Calculated properties

Compound & Symmetry & Case & Functional & Remark & Result \\
\hline
InN & - & F_{i} & HSE & a lower state may be missing; a charge may not be stable; this method missed its lab check & maximum stable charge state, q_max 1 e \\
the reaction Ru(Cp)* + H* → Ru* + CpH* on Ru(0001) & - & - & rev-vdW-DF2 & the saddle is only one stage's, and another may be higher; DFT didn't follow the whole path & Ru–C distance in the transition state, breaking bond 2.81 Å; r(C···H) of the newly forming bond in the transition structure 1.12 Å; imaginary frequency of the transition state (magnitude, rigid slab) 102 cm-1; net adsorbate charge at the transition state from Bader analysis -0.38 e; zero-point energy correction to the forward activation energy 0.02 eV \\
α-Al2O3 & - & Mn_{Al}, charge state +1, 3 unpaired electrons, free-carrier scattering neglected, defect concentration 1 × 10²⁰ cm⁻³, directionally averaged & PBEsol (partly with r²SCAN force constants) + T-matrix and Boltzmann transport & the same calculation in r2SCAN missed its lab check on dopants that give free carriers; leaves out scattering by the defect's spin or reorientation & phonon thermal conductivity at 300 K with the defect's mass mismatch but unchanged force constants 33.8 W/mK \\
interstitial H near the interface of Al2O3 on GaN(0001) & - & 0.8 Å into the GaN from interface 2, the N face, (000-1), of GaN against Al2O3, bonded to 1 N at charge +1, bonded to 3 Al at charge -1 & TASK & one site in one model; one charge is only metastable; the H stays a proton, with its electrons on the stack's own atoms; the same calculation in HSE06 missed its lab check & thermodynamic charge-state transition energy (+1/0) from the valence band top of GaN 4.21 eV \\
a-SiO2 functionalized with OH at 4.1 groups/nm² & - & N atom (in C2H6NSn; bonded to 2 C and Sn) of the adsorbed product of the step O-H* + (O)2Sn(NMe2)2* → (O)3Sn(NMe2)* + HNMe2 (earlier: Sn(NMe2)4 binds at O-H and loses NMe2 as HNMe2, then the grafted group loses NMe2 as HNMe2 to another O-H), θ = 0.69 nm⁻² & r²SCAN ΔSCF on r²SCAN+rVV10 geometries & not checked against measurements; one small patch, and a learned potential made the glass; the surface is metastable, as it has a lower form; the product may have lower forms & N 1s BE shift vs. N bonded to 2 C and Sn in Sn(NMe2)4(g) 0.97 eV; N 1s core-electron binding-energy shift excluding final-state relaxation, relative to N coordinated by 2 C and Sn in gas-phase Sn(NMe₂)₄ 1.49 eV; final-state (screening) part of the N 1s shift (relative to N bonded to 2 C and Sn in gaseous Sn(NMe2)4) -0.52 eV \\
oxidation of the Si–Si bond in the silicon cluster model Si(OH)3-SiH3 by HO2⁻ in aqueous solution & - & 6 additional explicit water molecules, 1 M etchant, stepwise oxidation & LC-ωPBE-D3(BJ)/SMD//B3LYP-D4 & this method missed its lab check & activation free energy at 25 °C (largest rise from the reactants or any earlier minimum) 62.1 kJ/mol; log₁₀(k_TST/s⁻¹) per bond (25 °C, [etchant] = 1 M) 1.9 \\
a-Si3N4 with an areal density of 4.3 per nm² for NH2 and 4.3 per nm² for NH & - & MoO2Cl2 adsorbed on a full inhibitor layer of butyltrihydroxysilane (bound by Si(nBu)(OH)3 + NH2* → SiC4H11O3* + NH3; 3.4 per nm²), cell footprint 1.16 nm² & optB88-vdW//r²SCAN+rVV10 & not checked against measurements; one patch of a glass that a learned potential made; the slab has a lower form & adsorption energy of the intact molecule, negative when bound -0.59 eV \\
the gas-phase reaction Si(OMe)3(O2CH) → SiH(OMe)3 + CO2 & - & - & transition-state theory on ωB97M(2)//PBE0-D3(BJ) & not checked against measurements & log10 of the high-pressure-limit rate constant in s⁻¹ at 200 °C -13.1; log10 of the high-pressure-limit rate constant in s⁻¹ at 300 °C -8.5; log10 of the high-pressure-limit rate constant in s⁻¹ at 400 °C -5.3 \\
disordered RuO2 layer on Ru(0001), with 3.8 OH per nm² (a model of ruthenium's native oxide) & - & reaction HfCl4 → HfCl3* + Cl* at a full inhibitor layer of (dimethylamino)trimethylsilane (bound by SiMe3(NMe2) + H* → SiC3H9* + C2H7N; 2.5 per nm²), less one molecule per cell,, 1.57 nm² slab cell, gas phase at 10 Pa & transition-state theory on r²SCAN+rVV10 & not checked against measurements; one patch of a glass that a learned potential made; with estimated vibrations & log10 of the prefactor of the reaction from the adsorbed state in s⁻¹ at 250 °C 13.1; lg(k/s⁻¹) for the reaction starting from the adsorbed state, 250 °C -2.0 \\
CO-for-Se substitution in a suspended 2H-MoSe2 monolayer & - & - & rev-vdW-DF2 & such values missed their lab check & charge-state transition level (2-/-) referenced to the VBM 1.95 eV; charge-state transition level (2-/-) under the CBM -0.46 eV; charge-state transition energy E(-1/-2) on the absolute vacuum scale -3.58 eV \\
H interstitial in amorphous In-Ga-Zn-O (In:Ga:Zn = 1:3:6) & - & realization no. 1 of the 154-atom cell & HSE06 (relaxed in HSE06) & a learned potential made the glass; not checked against measurements; the RPA puts such levels lower in energy & conduction band minimum minus the (+1/-1) transition level from the lowest formation energy over sites in each charge state (only the hydride included for -1) -0.32 eV; energy separation EC − ET for the +1/-1 transition between the lowest-energy sites of the two charge states -0.17 eV \\
hydroxylated monoclinic HfO2(-111) surface (2.3 terminal OH/nm², 2.3 bridging OH/nm²) & - & surface Hf atom (bonded to 6 O, and to Cl of the adsorbate; 1.9 Å below the adsorbate-free surface's top heavy atom; one of 2 alike) beside intact adsorbed MoOCl4, θ = 0.76 nm⁻² & HSE06 ΔSCF on r²SCAN+rVV10 geometries & its lab check passed, but had no case like this; partly dissociated, with a bond stretched by over 18%; a bond of the surface opens; less sure for a transition metal in a compound & Hf 4f7/2 core-level shift with respect to the substrate line -0.06 eV \\
Si–O bond scission in adsorbed SiO on Mo(110) with a Si precoverage of 16.9 × 10^14 cm⁻² & - & 1.12 nm² of surface per periodic cell & RPBE//rev-vdW-DF2 & the barrier may be too high, as the path starts above the reactants' lowest state & transition-state energy relative to the adsorbed reactant 0.64 eV; apparent activation energy relative to the gas-phase reactant -0.81 eV; transition-state destabilization relative to the clean surface, both energies referenced to the gas (positive = less stable) 1.77 eV \\
the aqueous conversion of [CoCl4(H2O)2]⁻ (octahedral, singlet) to [CoCl4]⁻ (tetrahedral, quintet) & - & balanced by liquid water & LC-ωPBE-D3(BJ)/SMD//B3LYP-D4 with no outer waters & not checked against measurements; a closed shell was kept, though an open one is lower; a structure keeps a stray imaginary mode & standard Gibbs energy change at 25 °C -43.7 kJ/mol \\
a-InGaZnO4 (low density, 5.53 g/cc) & - & O atom (bonded to 2 Ga and 1 Zn; 3.16 Å from the defect) at interstitial H (charge -1; as H on metal; nearest metals Zn at 1.7 Å, In at 1.9 Å, Zn at 3.0 Å, Ga at 3.3 Å and Ga at 3.5 Å) & r²SCAN & such values missed their lab check; a learned potential made the glass; usually not the lowest form at this charge & ¹⁷O C_Q 4.64 MHz; η (EFG) 0.66 \\
Ba5Al5Pb & P-6m2 & geometry optimized at the r²SCAN level & r²SCAN + Boltzmann transport with a constant mean free path & this method missed its lab check & ordinary RH at 295 K (H ∥ a, low-field limit, negative if electron-like) 12.2 ×10⁻¹⁰ m³/C; low-field ordinary Hall coeff. (295 K, B ∥ c, n-type negative) -2.29 ×10⁻¹⁰ m³/C; ordinary RH at 295 K (low-field limit, directional average, negative if electron-like) 7.35 ×10⁻¹⁰ m³/C \\
amorphous In-Zn oxide (In:Zn = 5:1) & - & In atom (bonded to 6 O; 2.49 Å from the defect) at interstitial H (charge -1; as a hydroxyl; nearest metals Zn at 2.1 Å, In at 2.5 Å, In at 2.5 Å, In at 2.6 Å and In at 3.2 Å) & r²SCAN & such values missed their lab check, which had only other elements; a learned potential made the glass; it may ionize in a larger cell; metals trap two of the electrons, and in HSE06 such forms are almost never as stable as charge +1 & C_Q (e²qQ/h) of ¹¹⁵In 120 MHz; η (EFG) 0.21 \\
acid hydrolysis of the Al–Sb bond in the AlSb cluster model Al(OH)2(H2O)-SbH2 by aqueous H3O⁺ & - & hydrolysis reaction, 3 additional explicit waters, etchant concentration 1 mol/L & PBE0-D3(BJ)/SMD//B3LYP-D4 & this method missed its lab check; includes the metal's uptake of water; the metal may hold too few waters & G_rel of the reactant complex (RC) at 25 °C, with the infinitely separated reactants set to zero -19.5 kJ/mol; Gibbs energy of the first transition state relative to the separated reactants (Al-Sb breaks, 25 °C) 22.8 kJ/mol; Gibbs energy of the intermediate relative to the separated reactants (with the bond broken and no new group other than water on the metal, 25 °C) 2.4 kJ/mol; product-complex free energy at 25 °C, referenced to the free reactants -71.4 kJ/mol \\
electron-attachment-induced dissociation of gaseous TaCl5(py) into TaCl4(py) and a free Cl⁻ ion & - & py: pyridine & ωB97M-V//ωB97X-D3(BJ) & not checked against measurements & Eth (thermochemical, 0 K) 0.03 eV \\
Si-doped monoclinic ZrO2 (P21/c) with 6.25% of cation sites substituted & - & εxx = εyy = 0% referred to the polar phase's (001) plane, this phase's own lowest-energy orientation, one SQS realization, Zr30Si2O64 & HSE06 on r²SCAN+rVV10 geometries & not checked against measurements & theoretical band-gap energy (counting any defect levels) 5.41 eV \\
CH3C(C)C(CH)CH3* → CH3C(C)CCH3* + CH* step on ruthenium/silicon-terminated CsCl-type RuSi(110) & - & - & optB88-vdW//rev-vdW-DF2 & not checked against measurements & energy of reaction with all species adsorbed separately 0.22 eV \\
gas-phase DI process e⁻ + Ni(CO)2(NH3) → 2e⁻ + Ni(CO)2⁺ + NH3 & - & - & r²SCAN-D4//ωB97X-D3(BJ) & not checked against measurements; the double hybrid and the other functionals disagree & Eth (thermochemical, 0 K) 9.42 eV \\
cyclo[CCHCHCHCH](a) → cyclo[CCCHCHCH](a) + H(a) step on a Mo3Si(110) slab with Si termination & - & - & RPBE//rev-vdW-DF2 & - & transition-state energy relative to the adsorbed reactant 0.99 eV \\
substitutional fluorine impurity (F_O) in amorphous In-Ga-Zn-O of composition In:Ga:Zn = 3:2:1 & - & charge -1, as a fluoride ion, with two electrons trapped near it, with F bonded to In at 2.10 Å, Zn at 2.17 Å, In at 2.48 Å & r²SCAN & a learned potential made the glass; in a larger cell the conduction band may take its electrons & highest harmonic wavenumber of the defect with the host atoms frozen 395 cm-1; Bader charge of that F -0.80 e \\
AlN & P63mc & recoiling N atom, wurtzite structure, bonded to 4 Al, 192-atom cell at 0 K, kicked along [0.45 -1 0.55 0.56], 32° from pointing at a bonded neighbour, on a line that passes 1.0 Å from the Al atom 1.6 Å ahead & r²SCAN molecular dynamics & not checked against measurements & threshold displacement energy for any permanent damage 21.6 eV; displacement threshold energy Ed for creating a Frenkel pair of any atom 21.6 eV \\
Al & Fm-3m & substitutional Sn on the Al site at the (111) intrinsic stacking fault, referenced to the corresponding site in the bulk crystal & PBEsol on rescaled r²SCAN geometries (VASP) & not checked against measurements & segregation energy in a hexagonally stacked layer 1.2 Å from the fault centre -0.086 eV; segregation energy in a cubic-stacked layer 3.5 Å from the fault centre -0.011 eV \\
NiCl2(10-14) & - & reaction Ni(DME)* + 2 Cl* → Ni vacancy + NiCl2(DME)(g) (DME = 1,2-dimethoxyethane) at a top Ni atom (originally bonded to 5 Cl), 1.44 nm² cell & r²SCAN+rVV10 & not checked against measurements & etch product desorption energy 3.19 eV \\
wurtzite GaN & P6$_{3}$mc & technetium replacing gallium, lowest-energy structure taken separately for each charge & DD-r²SCAN & not checked against measurements & trace of the relaxation volume tensor for q = +2, EF at the VBM 4.7 Å3; charge-state +2 relaxation volume, Fermi level pinned to the conduction band edge 16.7 Å3; ∂E^f/∂ε_biax, (001) plane, tensile ε > 0, q = +2, EF = VBM -171 meV/%; strain derivative of the defect formation energy under uniaxial tension along [100], charge state +2, Fermi level at the VBM -58 meV/% \\
Cu2O(100) with 5.6 bridging OH per 100 Å² (model for the native oxide on copper) & - & dicarbonyl(methylcyclopentadienyl)(nitrosyl)molybdenum adsorbed, 1.43 nm² slab cell, gas phase at 10 Pa & transition-state theory on r²SCAN+rVV10 & not checked against measurements & log10 of the equilibrium fractional coverage by the intact molecule at 250 °C, ignoring reactions -6.2 \\
Si & - & H_{i}-V_{Si} pair, charge -1, spin 1, about C3v symmetry, nucleus: Si with 3 Si at 2.34 to 2.37 Å, with the most spin, mean of 3 alike & r²SCAN on HSE06 geometries & the ground state is unsure & spin-up minus spin-down electron count in the atom's Voronoi cell 0.351 electrons \\
w-Al0.67Sc0.33N:Y with Y at 4.17% of cation sites & - & 0 GPa, Al30Sc16Y2N48 quasirandom supercell, single configuration, one polar domain & DFT-LDA & not checked against measurements & e33 piezoelectric coefficient 2.98 C/m²; e31 piezoelectric coefficient -0.83 C/m²; e15 piezoelectric coefficient -0.26 C/m²; e31,f -3.23 C/m² \\
shorted MIM capacitor with a wurtzite Al0.67Sc0.33N(0001) layer and SrMoO3(001) electrodes (SrO termination) & - & 8 cation planes thick, ordered alloy with zigzag chains of the rarer cation, cubic perovskite SrMoO3 strained to fit the film, abrupt single-domain model, at the interface that the polarization points away from & r²SCAN+rVV10 & not checked against measurements; an electrode reconstructed & number of contacts from film Sc to electrode O, normalized by interface area 1.2 per nm²; min. contact length (film Sc to electrode O) 2.08 Å; average contact length d_avg from scandium in the film to oxygen in the electrode 2.08 Å; number of contacts from film N to electrode Sr, normalized by interface area 13.3 per nm²; min. contact length (film N to electrode Sr) 2.60 Å; average contact length d_avg from nitrogen in the film to strontium in the electrode 2.84 Å \\